DFT results

In6As5Sb (C2), Pb substitutional on In (next to 4 As), substitution level 1/24; MACE-MPA-0 (machine-learned potential); substitution energy 0.9 eV
LuGe2TaO8 (I-4), N substitutional on O (site 2 of 2), substitution level 1/16; DFT (PBEsol); substitution energy 4.6 eV